Simulation summary

Formula & Case & Method & Remark & Result \\
\hline
InGaZnO$_4$ quenched into the amorphous state at 270 K ps⁻¹ & O atom (bonded to 1 In, 1 Ga and 2 Zn; 2.62 Å from the defect) at an O vacancy with one H 4.0 Å away (charge +1; as H on metal; the missing O was bonded to 1 In and 2 Zn; the metals nearest to the vacant site are Zn at 1.8 Å, In at 2.2 Å, Zn at 2.3 Å, In at 2.8 Å and Ga at 3.1 Å) & LAK on r²SCAN geometries & such values missed their lab check; a learned potential made the glass; includes a lasting rearrangement of the glass; the sign means little, as η is near 1 & quadrupole coupling C_Q of ¹⁷O -3.10 MHz \\
excess Rh atom in non-crystalline Ta$_{36}$Si$_{14}$N$_{50}$ & relaxed from the largest voids, site-averaged & RPBE on r²SCAN geometries & not checked against measurements; a learned potential made the glass; the glass settled further at some sites; an estimate, as the glass settled further at some sites & solution energy (against bulk Rh) 0.13 eV \\
gaseous V(OMe)3 & name: trimethoxovanadium & ωB97M-V//ωB97X-D3(BJ) & not checked against measurements; unsure, as CCSD(T) disagrees & vertical ionization energy 7.60 eV; adiabatic ionization energy 6.75 eV \\
rhombohedral lanthanum aluminium oxide & Mo interstitial defect & G0W0 from r²SCAN + r²SCAN relaxation energies & a lower state may be missing; the guest may have taken a host atom's site; less sure for a partly filled d or f shell; r2SCAN misplaces the host's 4f levels; an unsure finite-size correction; the host's gap may be too narrow; not converged with the cell's size; not checked against measurements & transition level above valence band (+6/+5) 1.57 eV \\